r²SCAN+U gives Ac2NiMnO6 (Fm-3m) a density ρ of 9.10 g/cm³ and an E_compound − E_competing phases of -47 meV/atom.